Calculated properties

crystal; symmetry; case; method; remark; work function φ [eV]
Cu2RhHf3; -; thin (110)-oriented layer, roughly 9 Å in thickness, corresponding to a {110} face of the cubic parent; vdW-DF3-opt1; -; 4.1
InScSr; -; thin (100)-oriented layer, approximately 7 Å thick, indexed in the ordered unit cell, with Al on the outermost In sites; HSE06; -; 3.3
Mo2Ru5; R-3m; (11-20) surface, 4.0 Å film; PBEsol; -; 4.4
Co4RuSi5; P4/mmm, #123; (110) surface, 8.0 Å thick film; HSE06; -; 4.8
Ni5CoRh4; C2/m, #12; (110) surface, 10.5 Å thick film; PBEsol; -; 4.9
RhGe4; P3121; (10-10) surface, 14.3 Å film; r²SCAN; -; 4.5
IrZr; Cmcm, #63; (001) surface, 6.5 Å thick film; LDA; -; 3.9
vanadium aluminium carbide; -; thin (11-20)-oriented layer, approximately 7 Å thick, indexed in the ordered unit cell, with In on the outermost Al sites; r²SCAN; -; 3.8
CoMoP; Pnma, #62; (100) surface, 5.7 Å thick film; r²SCAN; -; 5.0
Mo9W; P4/mmm, #123; (110) surface, 8.9 Å thick film; r²SCAN; -; 4.6
Ca3AgIn2; P4/mmm; (110) surface, 13.1 Å film; PBEsol; -; 3.2
Sc2TeS; P6_3/mmc, #194; (11-20) surface, 3.8 Å thick film; r²SCAN; -; 3.8
Ni2ZrSi; -; thin (10-10)-oriented layer, slab thickness of about 10 Å, surface indexed in the ordered cell; HSE06; -; 3.5
Al2InIr3; P4/mmm, #123; (110) surface, 10.5 Å thick film; MS1; -; 5.0
BiAs3; R-3m, #166; (0001) surface, 11.0 Å thick film; v2-sregTM; doubtful; 4.5
Nb3Ti2N5; C2/m, #12; (100) surface, 10.2 Å thick film; PBEsol; -; 3.2
NiPdTaTe3; -; neutral palladium antisite on the nickel site in a sheet, calculated in a cell of 36 atoms; HSE06; -; 4.8
Sr2Ba5; R-3m, #166; (11-20) surface, 6.8 Å thick film; r²SCAN+D4; -; 2.4
AlGa2Fe6; C2/m, #12; (100) surface, 3.9 Å thick film; HSE06; doubtful: the cells may differ in a second way, such as a distortion that only some of them made, so their differences needn't come from the stated change; 3.9
Co2NiAl; I-4m2; (100) surface, 3.6 Å film; PBEsol; -; 4.7
AgPt2; P-3m1, #164; (10-11) surface, 13.6 Å thick film; HISS; -; 5.2
NiTaSi; R-3m, #166; (10-11) surface, 6.6 Å thick film; r²SCAN; -; 4.8
Ru6Nb2TaTi3; P-3m1, #164; (10-10) surface, 7.6 Å thick film; HSE06; -; 3.6
TaZrC2; P4/nmm, #129; (001) surface, 9.1 Å thick film; HISS; -; 3.1
Zn3Au2Y3; Cmcm, #63; (110) surface, 8.1 Å thick film; HSE06; -; 3.5
ZnPdRhFe; F-43m, #216; (110) surface, 8.4 Å thick film; r²SCAN+rVV10; -; 4.7
Cu8Ge; I4/mmm, #139; (100) surface, 11.4 Å thick film; HSE06; -; 4.2
Al4RhY2Ge2; I4/mmm, #139; (100) surface, 8.3 Å thick film; PBEsol; -; 4.1
Ca2Pd6Ge3; P-62m; (10-10) surface, 12.6 Å film; r²SCAN+SOC; -; 3.6
CuAg6; R-3, #148; (10-11) surface, 14.2 Å thick film; r²SCAN+SOC; -; 4.1
Sn3TiS2Se6; Cm, #8; ultrathin sheet, 1-layer; LDA; -; 6.1
HfPtGe; Pnma; (001) surface, 15.3 Å film; LDA; -; 4.5